With r2SCAN+rVV10, we obtain for AuNaTe2 [P4/mbm, no. 127] a volume per atom of 29.4 Å³ per atom.
Calculations on Hg2IBr3 [R-3] with r2SCAN+rVV10 yield a shear modulus of elasticity of 2 GPa and a Young's modulus (Y) of 6 GPa.
With DFT-r2SCAN, we obtain for SnNiSr8 [P-6m2, no. 187] a theoretical energy band gap of 0.00 eV.
With r2SCAN+rVV10, we obtain for TiRbI3 [Pnma, no. 62] a largest atomic magnetic moment of 1.55 Bohr magnetons, a saturation magnetisation μ_0M_s of 0.00 T and an energetic preference for ferromagnetism over the lowest-lying alternative ordering of -110 meV per magnetic atom.